DFT results

Within r²SCAN, Sc2CH2 (space group P-3m1) (-0.5% biaxial strain in the (0001) plane) (remark: without LO-TO splitting) is found to have a highest zone-center phonon of 1173 cm⁻¹.
Within HSE, LaIrH6 (space group R-3m) (-1.2% biaxial strain in the (11-20) plane) is found to have a computed band gap of 3.45 eV.
HfThCl8 (space group I-4m2) was studied in r2SCAN+SOC, where its electron effective mass equals 1.98 electron masses.
Within HSE, WIn2BiO8 (space group Cmmm) is found to have a volume of 12.9 Å³ per atom.